When Au/4H-SiC (000-1) is calculated with r2SCAN, the interface energy per unit area is 1.36 J/m^2.
We ran r²SCAN+rVV10 with HSE06 band edges on MnTe (10-12) contacted by Sn (110) (remark: this method failed a lab check: a barrier's change between two metals on one substrate) and found that its n-type barrier height is 0.74 eV and its p-type barrier height is 0.32 eV.
When monolayer PbI2 on Ru(0001) is calculated with r²SCAN+rVV10 with HSE06 band edges (remark: this method failed a lab check: a barrier's change between two contacts, against spectra), the p-type barrier height is 2.517 eV.
We ran r²SCAN+rVV10 on VP (10-10) covered by MoP (10-10) and found that its interfacial work of separation is 2.74 J/m^2, its minimum interfacial distance is 2.45 angstrom and its contact potential difference Φ(MoP) − Φ(VP) is 0.47 eV.